DFT results

With DFT (r2SCAN), we obtain for CaBi2PdO6 (R3) a specific isochoric heat capacity cv at T = 298 K of 0.310 kJ/(kg K).
Calculations on RbUO3Cl (P21/m) with DFT (r2SCAN) yield a specific isochoric heat capacity cv at T = 298 K of 0.311 kJ/(kg K).
With DFT (r2SCAN), we obtain for AuLaOSe (Cmme) a specific isochoric heat capacity cv at T = 298 K of 0.214 kJ/(kg K).
With DFT (r2SCAN), we obtain for TaNd3O7 (C222_1) a specific isochoric heat capacity cv at T = 298 K of 0.305 kJ/(kg K).
With DFT (r2SCAN), we obtain for Ho2O2(SO4) (C2/c) a specific isochoric heat capacity cv at T = 298 K of 0.341 kJ/(kg K).
Calculations on ZnHgMg2S4 (I-42m) with DFT (r2SCAN) yield a specific isochoric heat capacity cv at T = 298 K of 0.405 kJ/(kg K).
Calculations on BaGdCl5 (C2/c) with r²SCAN+rVV10 yield a specific isochoric heat capacity cv at T = 298 K of 0.352 kJ/(kg K).
Calculations on SrBa3N2F2 (Cm) with DFT (r2SCAN) yield a specific isochoric heat capacity cv at T = 298 K of 0.332 kJ/(kg K).
With DFT (r2SCAN), we obtain for RbZnH2Se2O6Cl (P2/c) a specific isochoric heat capacity cv at T = 298 K of 0.519 kJ/(kg K).
With DFT (r2SCAN), we obtain for CdSeO3 (Pnma) a specific isochoric heat capacity cv at T = 298 K of 0.411 kJ/(kg K).
Calculations on ZrTeSe4 (P2/m) with r²SCAN+rVV10 yield a specific isochoric heat capacity cv at T = 298 K of 0.269 kJ/(kg K).
Calculations on CsH2PO4 (P21) with DFT (r2SCAN) yield a specific isochoric heat capacity cv at T = 298 K of 0.486 kJ/(kg K).